BEEF-vdW gives the (110) surface of HfCu₂In (space group Fm3̄m) (6.7 Å thick) (remark: doubtful: it includes the strain energy of another functional's geometry) a surface energy of 1.44 J/m².